Simulation summary

Q: What does MACE-MPA-0 (machine-learned potential) give for RuO2 in P42/mnm (-3% biaxial strain in the (001) plane)?
A: The energy relative to the unstrained cell is 15.85 meV/atom and the mean in-plane stress, positive in tension is -8.471 GPa.